First-principles data

At the PBEsol on rescaled r2SCAN geometries level, Ar migration by the interstitial mechanism in ZrSi2 (Cmcm) (at rest Ar takes a site of Si and pushes that atom out) (remark: not checked against measurements; the small cell strains the saddle, raising its energy; reaching this path from the most stable site may cost more) shows a migration energy Em along [100] excluding zero-point energy of 0.78 eV and a diffusion barrier along [100] with r2SCAN zero-point correction of 0.76 eV.
According to r2SCAN+rVV10 on rescaled r2SCAN geometries, C_i diffusion in rhodium monosilicide (Pnma, no. 62) (remark: not checked against measurements) has a migration energy Em along [100] excluding zero-point energy of 1.24 eV and a diffusion barrier along [100] with r2SCAN zero-point correction of 1.20 eV.